Simulation summary

formula & space group & theory & result \\
\hline
Pd4CuGaP & P4/mmm & DFT (r2SCAN) & interband ε2 (0.5 eV) 31; interband ε2 (0.75 eV) 45; interband ε2 (1 eV) 30; interband ε2 (1.25 eV) 23; interband ε2 (1.5 eV) 22; interband ε2 (2 eV) 19 \\
La2Ga2Ge & C2/m & DFT (r2SCAN) & interband ε2 (3 eV) 14; interband ε2 (5 eV) 8.4 \\
hexagonal lithium barium osmium oxide (LiBa3Os2O9) & P63/mmc & DFT (r2SCAN) & interband ε2 (0.5 eV) 1.2; interband ε2 (0.75 eV) 0.34; interband ε2 (1 eV) 0.65; interband ε2 (1.25 eV) 5.8; interband ε2 (1.5 eV) 3.5; interband ε2 (2 eV) 6.3 \\
monoclinic intermetallic Ca3Zn3In & C2/m & DFT (r2SCAN) & interband ε2 (0.5 eV) 94; interband ε2 (0.75 eV) 52; interband ε2 (1 eV) 32; interband ε2 (1.25 eV) 25; interband ε2 (1.5 eV) 19; interband ε2 (2 eV) 10 \\
orthorhombic scandium palladium silicide (ScPdSi2) & Cmcm & DFT (r2SCAN) & interband ε2 (0.5 eV) 30; interband ε2 (0.75 eV) 23; interband ε2 (1 eV) 24; interband ε2 (1.25 eV) 26; interband ε2 (1.5 eV) 21; interband ε2 (2 eV) 16 \\
orthorhombic intermetallic SrAgAl3 & Cmcm & DFT (r2SCAN) & interband ε2 (0.5 eV) 68; interband ε2 (0.75 eV) 45; interband ε2 (1 eV) 31; interband ε2 (1.25 eV) 27; interband ε2 (1.5 eV) 17; interband ε2 (2 eV) 18 \\
tetragonal intermetallic La2PdGa7 & P4mm & DFT (r2SCAN) & interband ε2 (0.5 eV) 131; interband ε2 (0.75 eV) 67; interband ε2 (1 eV) 42; interband ε2 (1.25 eV) 34; interband ε2 (1.5 eV) 32; interband ε2 (2 eV) 27 \\
tetragonal lanthanum indium oxide (La4In2O) & I4/mmm & DFT (r2SCAN) & interband ε2 (0.5 eV) 46; interband ε2 (0.75 eV) 46; interband ε2 (1 eV) 26; interband ε2 (1.25 eV) 23; interband ε2 (1.5 eV) 19; interband ε2 (2 eV) 15 \\
rhombohedral intermetallic SrNi3 & R-3m & DFT (r2SCAN) & interband ε2 (3 eV) 9.5; interband ε2 (5 eV) 3.7 \\
cubic intermetallic Ba3Ir4Zn4 & I-43m & DFT (r2SCAN) & interband ε2 (3 eV) 8.6; interband ε2 (5 eV) 5.6 \\
orthorhombic intermetallic La2IrZn5 & Cmcm & DFT (r2SCAN) & interband ε2 (3 eV) 12; interband ε2 (5 eV) 7.4 \\
WFeAl & I4mm & DFT (r2SCAN) & interband ε2 (3 eV) 25; interband ε2 (5 eV) 12 \\